* cubic Ir (No. 225), Cl randomly substituted for Ir, c = 2.9/100 per lattice site: r2SCAN on PBEsol geometries approximate relative contribution of iridium to the PDOS at E$_{F}$ 99 %, approximate relative contribution of chlorine to the PDOS at E$_{F}$ 1 %
* cubic NiSi$_{2}$ (No. 225), Co randomly substituted for Ni, 2.9 defects per 100 lattice sites, i.e. 9% of the Ni sublattice: r2SCAN on PBEsol geometries approximate relative contribution of nickel to the PDOS at E$_{F}$ 60 %, approximate relative contribution of silicon to the PDOS at E$_{F}$ 34 %, approximate relative contribution of cobalt to the PDOS at E$_{F}$ 6 %
* RhSi (Pnma), randomly placed Cl atoms on Si sites, 6.0 per 100 lattice sites, or 12% of the Si sites: r2SCAN on PBEsol geometries (remark: a cell changed shape, which a film might not allow) approximate relative contribution of silicon to the PDOS at E$_{F}$ 11 %, approximate relative contribution of rhodium to the PDOS at E$_{F}$ 85 %, approximate relative contribution of chlorine to the PDOS at E$_{F}$ 4 %
* amorphous Co35Mo65, melt-quenched, begun with parallel moments: GGA-PBEsol (remark: a learned potential made the glass) approximate fraction of the projected DOS at the Fermi energy on Co atoms 46 %, approximate fraction of the projected DOS at the Fermi energy on Mo atoms 54 %
* cubic RuSi (No. 221), F randomly substituted for Ru, 6.1 defects per 100 lattice sites, i.e. 12% of the Ru sublattice: r2SCAN on PBEsol geometries (remark: many defects may have changed form on relaxing) approximate relative contribution of silicon to the PDOS at E$_{F}$ 17 %, approximate relative contribution of ruthenium to the PDOS at E$_{F}$ 82 %, approximate relative contribution of fluorine to the PDOS at E$_{F}$ 2 %
* Cu (Fm-3m), randomly placed Ar atoms on Cu sites, 2.9 per 100 lattice sites: r2SCAN on PBEsol geometries (remark: the lattice partly rebuilt itself on relaxing; a cell changed shape, which a film might not allow) approximate relative contribution of copper to the PDOS at E$_{F}$ 99 %, approximate relative contribution of argon to the PDOS at E$_{F}$ 1 %
* orthorhombic SiY (No. 63), Si randomly substituted for Y, 6.2 defects per 100 lattice sites, i.e. 12% of the Y sublattice: r2SCAN on PBEsol geometries (remark: many defects may have changed form on relaxing) approximate relative contribution of yttrium to the PDOS at E$_{F}$ 81 %, approximate relative contribution of silicon to the PDOS at E$_{F}$ 19 %
* NiAl (Pm-3m), randomly placed Ti atoms on Al sites, 2.8 per 100 lattice sites, or 6% of the Al sites: r2SCAN on PBEsol geometries approximate relative contribution of nickel to the PDOS at E$_{F}$ 86 %, approximate relative contribution of aluminum to the PDOS at E$_{F}$ 7 %, approximate relative contribution of titanium to the PDOS at E$_{F}$ 6 %
* orthorhombic Si$_{2}$Ti (No. 70), W randomly substituted for Ti, 2.9 defects per 100 lattice sites, i.e. 9% of the Ti sublattice: r2SCAN on PBEsol geometries approximate relative contribution of titanium to the PDOS at E$_{F}$ 77 %, approximate relative contribution of silicon to the PDOS at E$_{F}$ 17 %, approximate relative contribution of tungsten to the PDOS at E$_{F}$ 6 %
* Zr2Si (I4/mcm), randomly placed Si atoms on Zr sites, 6.2 per 100 lattice sites, or 9% of the Zr sites: r2SCAN on PBEsol geometries approximate relative contribution of zirconium to the PDOS at E$_{F}$ 92 %, approximate relative contribution of silicon to the PDOS at E$_{F}$ 8 %
* Co (P63/mmc), randomly placed interstitial O atoms, 3.1 per 100 lattice sites, begun with parallel moments: GGA-PBEsol approximate relative contribution of cobalt to the PDOS at E$_{F}$ 99 %, approximate relative contribution of oxygen to the PDOS at E$_{F}$ 1 %